Calculated properties

cleavage of the Zr–O bond by H3PO4 in water for the Zr(OH)3-OZr(OH)3 cluster model of ZrO2, 1 further explicit water, [etchant] = 1 M, path with the metal binding the incoming group first
functional: LC-ωPBE-D3(BJ)/SMD//B3LYP-D4
remark: this method missed its lab check; includes the metal's uptake of water; the metal may hold too few waters; forms with a further bridge, which can be much lower, were left out
Gibbs energy of the reactant complex relative to the separated reactants (25 °C): -44.8 kJ/mol
Gibbs energy of the first intermediate relative to the separated reactants (with the bond whole and a new group other than water on the metal, 25 °C): -90.8 kJ/mol
Gibbs energy of the second transition state relative to the separated reactants (H transfer, 25 °C): -72.9 kJ/mol
Gibbs energy of the second intermediate relative to the separated reactants (with the bond whole and a new group other than water on the metal, 25 °C): -92.6 kJ/mol
Gibbs energy of the third transition state relative to the separated reactants (Zr-O forms, 25 °C): -74.1 kJ/mol
Gibbs energy of the third intermediate relative to the separated reactants (with the bond whole and a new group other than water on the metal, 25 °C): -111.2 kJ/mol

aqueous cleavage of the Si-O bond of SiF-O at a corner of the prism Si6O9, on the edge between its two triangles, whose other corners bear H (a cluster model of SiO2) by F⁻, plus 3 explicit H2O, etchant conc. 1 M, proceeding associatively
functional: ωB97M-V/C-PCM//B3LYP-D4
remark: this method missed its lab check
Gibbs energy of the reactant complex relative to the separated reactants (25 °C): 33.1 kJ/mol
Gibbs energy of the first transition state relative to the separated reactants (Si-F forms, 25 °C): 43.0 kJ/mol
Gibbs energy of the first intermediate relative to the separated reactants (adduct, 25 °C): -2.4 kJ/mol
Gibbs energy of the second transition state relative to the separated reactants (Si-O forms, 25 °C): 8.0 kJ/mol
Gibbs energy of the second intermediate relative to the separated reactants (adduct, 25 °C): 2.2 kJ/mol
Gibbs energy of the third transition state relative to the separated reactants (Si-O breaks and 3 H transfers, 25 °C): 49.9 kJ/mol

Si–F bond cleavage in Si(OH)3-F by OH⁻ in aqueous solution, no further explicit solvent waters, etchant at 1 M, associative pathway
functional: LC-ωPBE-D3(BJ)/SMD//B3LYP-D4
remark: this method missed its lab check; with so few waters the separated reactants lie too high, so the etchant seems too reactive
Gibbs energy of the reactant complex relative to the separated reactants (25 °C): -65.7 kJ/mol
Gibbs energy of the first transition state relative to the separated reactants (Si-O forms and H transfer, 25 °C): -5.6 kJ/mol
Gibbs energy of the intermediate relative to the separated reactants (adduct, 25 °C): -71.4 kJ/mol
Gibbs energy of the second transition state relative to the separated reactants (Si-F breaks, 25 °C): -48.7 kJ/mol
Gibbs energy of the product complex relative to the separated reactants (25 °C): -69.1 kJ/mol

reaction of H3PO4 in water that breaks the Si-O bond of Si(CH2Cl)(CH3)2-OSiH3 (cluster model of a silylated oxide or low-k film), 3 additional explicit water molecules, 1 M etchant, direct pathway without adduct formation
functional: r2SCAN-D4/SMD//B3LYP-D4
remark: this method missed its lab check
Gibbs energy of the reactant complex relative to the separated reactants (25 °C): 27.9 kJ/mol
Gibbs energy of the transition state relative to the separated reactants (Si-O forms, Si-O breaks and 3 H transfers, 25 °C): 100.7 kJ/mol
Gibbs energy of the product complex relative to the separated reactants (25 °C): 12.7 kJ/mol

In–As bond scission in In(OH)2(H2O)-AsH2, a molecular model of InAs, via acidic hydrolysis with H3O⁺ in water, hydrolytic pathway, 1 M etchant, 4 added explicit waters
functional: ωB97M-V/SMD//B3LYP-D4
remark: this method missed its lab check; includes the metal's uptake of water; the metal may hold too few waters
Gibbs energy of the reactant complex relative to the separated reactants (25 °C): -48.1 kJ/mol
Gibbs energy of the first transition state relative to the separated reactants (3 H transfers, 25 °C): 47.6 kJ/mol
Gibbs energy of the intermediate relative to the separated reactants (with the bond whole and no new group other than water on the metal, 25 °C): -9.5 kJ/mol
Gibbs energy of the second transition state relative to the separated reactants (In-As breaks, 25 °C): 10.6 kJ/mol
Gibbs energy of the product complex relative to the separated reactants (25 °C): -12.1 kJ/mol

cleavage of the Hf–O bond by H3PO4 in water for the Hf(OH)3-OHf(OH)3 cluster model of HfO2, plus 6 explicit H2O, etchant conc. 1 M, route beginning with attachment of the incoming group to the metal
functional: ωB97M-V/SMD//B3LYP-D4
remark: this method missed its lab check; includes the metal's uptake of water; the metal may hold too few waters; forms with a further bridge, which can be much lower, were left out
Gibbs energy of the reactant complex relative to the separated reactants (25 °C): -150.0 kJ/mol
Gibbs energy of the first transition state relative to the separated reactants (Hf-O forms, 25 °C): -116.8 kJ/mol
Gibbs energy of the intermediate relative to the separated reactants (with the bond whole and a new group other than water on the metal, 25 °C): -172.7 kJ/mol
Gibbs energy of the product complex relative to the separated reactants (25 °C): -160.4 kJ/mol

cleavage by F⁻ ion in water of the Si-O bond linking Si(OH)3 and OSi(CH3)3 in a cluster model of a silylated oxide or low-k film, plus 3 explicit H2O, etchant conc. 1 M, proceeding associatively
functional: LC-ωPBE-D3(BJ)/SMD//B3LYP-D4
remark: this method missed its lab check
Gibbs energy of the reactant complex relative to the separated reactants (25 °C): 17.5 kJ/mol
Gibbs energy of the first transition state relative to the separated reactants (Si-F forms, 25 °C): 60.1 kJ/mol
Gibbs energy of the intermediate relative to the separated reactants (adduct, 25 °C): 46.7 kJ/mol
Gibbs energy of the second transition state relative to the separated reactants (Si-O breaks, 25 °C): 86.4 kJ/mol
Gibbs energy of the product complex relative to the separated reactants (25 °C): 48.1 kJ/mol

Si–H bond cleavage in SiF3-H by NH2O⁻ in aqueous solution, plus 3 explicit H2O, etchant conc. 1 M, proceeding associatively
functional: ωB97M-V/SMD//B3LYP-D4
remark: this method missed its lab check
Gibbs energy of the reactant complex relative to the separated reactants (25 °C): 35.2 kJ/mol
Gibbs energy of the first intermediate relative to the separated reactants (adduct, 25 °C): -73.4 kJ/mol
Gibbs energy of the second transition state relative to the separated reactants (Si-O forms, 25 °C): -53.9 kJ/mol
Gibbs energy of the second intermediate relative to the separated reactants (adduct, 25 °C): -54.0 kJ/mol
Gibbs energy of the third transition state relative to the separated reactants (H transfer, 25 °C): -51.8 kJ/mol
Gibbs energy of the third intermediate relative to the separated reactants (adduct, 25 °C): -70.7 kJ/mol